DFT results

Q: What does PBEsol give for a 6-atom Rh cluster on bare RuAl(110) (lowest heaped or upright form)?
A: The minimum Rh–Rh distance within the cluster is 2.46 Å, the minimum distance to surface Al atoms is 2.39 Å, the Σq_Bader over the cluster atoms is -2.28 e, the Hirshfeld-partitioned net spin moment on the supported cluster is 0.5 μ_B and the metal–support adhesion energy of the whole cluster, with the free cluster held in its adsorbed shape (positive if bound) is 16.19 eV.

Q: What does r2SCAN+rVV10 give for Rh_2 on clean β-Si<sub>3</sub>N<sub>4</sub>(0001) (most stable of the structures adsorbed flat) (remark: the surface is metastable, as it has a lower form)?
A: The minimum Rh–Rh distance within the cluster is 2.51 Å, the minimum distance to surface N atoms is 1.94 Å, the Σq_Bader over the cluster atoms is 0.08 e, the Hirshfeld-partitioned net spin moment on the supported cluster is 1.5 μ_B and the metal–support adhesion energy of the whole cluster, with the free cluster held in its adsorbed shape (positive if bound) is 8.20 eV.

Task: estimate the r2SCAN+rVV10 result for a 5-atom Rh cluster on bare wurtzite ZnO(10-10) (lowest flat-lying form) (remark: the flat form isn't level).
Answer: minimum Rh–Rh distance within the cluster 2.35 Å, minimum distance to surface O atoms 2.09 Å, Σq_Bader over the cluster atoms 0.30 e, Hirshfeld-partitioned net spin moment on the supported cluster 3.0 μ_B and metal–support adhesion energy of the whole cluster, with the free cluster held in its adsorbed shape (positive if bound) 6.93 eV

Q: What does r2SCAN+rVV10 give for a 2-atom Rh cluster on Si(111), with one H on each top Si atom (lowest form found, including any reaction with the surface) (remark: it reacts with the surface, and a lower structure may well be missing)?
A: The minimum Rh–Rh distance within the cluster is 2.81 Å, the minimum distance to surface H atoms is 1.73 Å, the Hirshfeld-partitioned net spin moment on the supported cluster is 0.0 μ_B and the metal–support adhesion energy of the whole cluster, with the free cluster held in its adsorbed shape (positive if bound) is 7.51 eV.

Task: estimate the r2SCAN+rVV10 result for Rh_2 cluster supported on a MoTe<sub>2</sub> monolayer (most stable of the structures adsorbed flat).
Answer: minimum Rh–Rh distance within the cluster 2.62 Å, minimum distance to surface Te atoms 2.47 Å, Σq_Bader over the cluster atoms -0.31 e, Hirshfeld-partitioned net spin moment on the supported cluster 1.6 μ_B and metal–support adhesion energy of the whole cluster, with the free cluster held in its adsorbed shape (positive if bound) 4.29 eV

Q: What does PBEsol give for Rh_5/θ-TaN(0001):NH (1 ML, on the next N sites) (most stable structure that is 3D or stands on the surface) (remark: an idealized termination)?
A: The minimum Rh–Rh distance within the cluster is 2.35 Å, the minimum distance to surface H atoms is 2.12 Å, the Σq_Bader over the cluster atoms is 0.26 e, the Hirshfeld-partitioned net spin moment on the supported cluster is 3.0 μ_B and the metal–support adhesion energy of the whole cluster, with the free cluster held in its adsorbed shape (positive if bound) is 3.05 eV.

Task: estimate the r2SCAN+rVV10 result for Rh cluster with 4 atoms on Ir(111) (most stable structure that is 3D or stands on the surface).
Answer: minimum Rh–Rh distance within the cluster 2.47 Å, minimum distance to surface Ir atoms 2.59 Å, Σq_Bader over the cluster atoms 0.30 e, Hirshfeld-partitioned net spin moment on the supported cluster 1.4 μ_B and metal–support adhesion energy of the whole cluster, with the free cluster held in its adsorbed shape (positive if bound) 9.43 eV

Task: estimate the r2SCAN+rVV10 result for 5-atom Rh cluster on a free-standing MoS<sub>2</sub> monolayer with 1/16 of the top-layer S atoms removed (most stable of the structures adsorbed flat).
Answer: minimum Rh–Rh distance within the cluster 2.46 Å, minimum distance to surface S atoms 2.15 Å, Σq_Bader over the cluster atoms 0.41 e, Hirshfeld-partitioned net spin moment on the supported cluster 2.2 μ_B and metal–support adhesion energy of the whole cluster, with the free cluster held in its adsorbed shape (positive if bound) 10.44 eV

Q: What does r2SCAN+rVV10 give for an adsorbed rhodium cluster of 2 atoms on clean NiAl(110) (most stable structure that is 3D or stands on the surface)?
A: The minimum Rh–Rh distance within the cluster is 2.37 Å, the minimum distance to surface Ni atoms is 2.34 Å, the Σq_Bader over the cluster atoms is -1.10 e, the Hirshfeld-partitioned net spin moment on the supported cluster is 2.4 μ_B and the metal–support adhesion energy of the whole cluster, with the free cluster held in its adsorbed shape (positive if bound) is 4.33 eV.

Q: What does r2SCAN+rVV10 give for a supported Rh_6 cluster on bare α-MoO<sub>3</sub>(010) (most stable structure that is 3D or stands on the surface) (remark: an atom lies within the surface)?
A: The minimum Rh–Rh distance within the cluster is 2.43 Å, the minimum distance to surface O atoms is 1.98 Å, the Σq_Bader over the cluster atoms is 3.09 e, the Hirshfeld-partitioned net spin moment on the supported cluster is 0.9 μ_B and the metal–support adhesion energy of the whole cluster, with the free cluster held in its adsorbed shape (positive if bound) is 10.19 eV.

Task: estimate the r2SCAN+rVV10 result for Rh cluster with 4 atoms on Pt(111) (most stable structure that is 3D or stands on the surface) (remark: the program warned about an electronic state; its magnetic state differs between methods).
Answer: minimum Rh–Rh distance within the cluster 2.45 Å, minimum distance to surface Pt atoms 2.59 Å, Σq_Bader over the cluster atoms 0.62 e, Hirshfeld-partitioned net spin moment on the supported cluster 5.8 μ_B and metal–support adhesion energy of the whole cluster, with the free cluster held in its adsorbed shape (positive if bound) 8.75 eV